ScGaAl2P4 (No. 123) | r2SCAN meta-GGA | theoretical density: 3.565 g cm⁻³ | average nearest-neighbor distance ⟨d_NN⟩: 2.521 Å | a: 3.643 Å | c: 10.27 Å | average distance from the P site to its 6 nearest neighbors: 2.573 Å
InSbSeTe2, isolated sheet | HSE06 hybrid DFT | theoretical band gap E_g: 1.1 eV
KFe2As2 (No. 139), -0.5% uniaxial strain parallel to [100] | DFT (PBEsol) | cell volume per atom: 19 A^3/atom
scandium (Sc) (No. 229) | RPBE | near-Fermi-level density of states (DOS, window half-width ≈ 0.2 eV): 2.600 states/eV per atom | ⟨v_F⟩: 2.194 10⁵ m/s | shear modulus (VRH average): 13.59 GPa | modulus of elasticity (Hill average): 37.44 GPa | elastic modulus C11: 54.84 GPa | elastic modulus C12: 48.84 GPa [lab value: Sc (P63/mmc): Young's modulus = 79 GPa; Sc (hcp, P63/mmc): shear modulus = 28.8 GPa (polycrystal)]
Sc2InGa3N6 (Pm), +1.5% biaxial strain in the (010) plane, other dimensions held | DFT (PBEsol) | elastic strain energy: 7.040 meV/atom | direction-averaged in-plane stress σ_ip (positive for tension): 7.121 GPa
ordered Ge1.5Si1.5N4 (No. 6), ε_biax = +2.25% in the (001) plane, all other strains zero | DFT (PBEsol) (remark: doubtful) | elastic strain energy: 17.26 meV/atom
PtAgCu2 (No. 166), -1.6% uniaxial strain parallel to [0001] | DFT (PBE) | near-Fermi-level density of states (DOS, window half-width ≈ 0.2 eV): 0.377 states/eV per atom | stress along the uniaxial loading direction (positive for tension): -3.093 GPa
SnGeTe2 (R3m), +2% biaxial strain in the (0001) plane | DFT (PBEsol) | a: 4.381 Å | c: 42.13 Å | theoretical density: 6.352 g cm⁻³ | average nearest-neighbor distance ⟨d_NN⟩: 2.981 Å | shortest Te–neighbor distance in the first coordination shell: 2.916 Å | maximum distance from Te to its first-shell neighbors: 3.257 Å